- Hg2STe (R3m), (11-20) surface, 6.6 Å film: DFT (PBE) computed minimum direct band gap 0.789 eV
- Si3C2Ge (C2221): PET-OMAD-S (machine-learned potential) atomic volume 13.2 Å3/atom
- Ge3SiO8 (Immm, No. 71), neutral vacant O site (site 1 of 3), periodic cell with 36 atoms: DFT (r2SCAN) average outward displacement of the defect's nearest neighbors -0.052 Å, largest host-atom relaxation distance 0.159 Å
- In6As3SbP2 (P31m, No. 157): DFT (PBEsol) highest phonon frequency at q = 0 for the cell used in the calculation 314.3 cm⁻¹, enthalpy of mixing ΔH_mix from the P3m1 end members In2AsSb and In2AsP -4.663 meV per atom